Computed values

r2SCAN+D3(BJ)-ATM gives CuIn4AlTe8 (space group P-42m) (remark: doubtful) a mean electron effective mass of 0.20 electron masses.
rVV10 gives ordered Hf0.5Zr0.5PtS4 (space group C2/m) (remark: doubtful) a mean electron effective mass of 0.57 electron masses.
MS-PBEl gives ordered LiMg0.5Zn0.5As (space group P-4m2) (1/1 SL) a mean electron effective mass of 0.11 electron masses.
r2SCAN+D3(BJ) gives Ra2MgCaSe4 (space group P2/m) (remark: doubtful) a mean electron effective mass of 0.43 electron masses.
DFT-r2SCAN predicts that CuAg2Al3O6 (space group C2/m) has a mean electron effective mass of 0.58 electron masses.
DFT-PBEsol gives K2CaSnO4 (space group P2/m) a mean electron effective mass of 0.34 electron masses.
DFT-PBEsol predicts that CsNa2RhCl6 (space group R-3) (remark: doubtful) has a mean electron effective mass of 2.90 electron masses.
PBEsol+D3(BJ) gives KNa2As (space group Fm-3m) a mean electron effective mass of 0.10 electron masses.
r2SCAN+D3(BJ) gives ordered In0.5Ga0.5Te0.25Se0.25S0.5 (space group Cm) a mean electron effective mass of 0.19 electron masses.
r2SCAN+rVV10 gives BeMn2O3 (space group Imm2) (remark: not the ground state) a mean electron effective mass of 0.26 electron masses.
AM05 gives BaBO3 (space group P1) a mean electron effective mass of 0.99 electron masses.
DFT-r2SCAN gives CdSiSb2 (space group I-42d) a mean electron effective mass of 0.04 electron masses.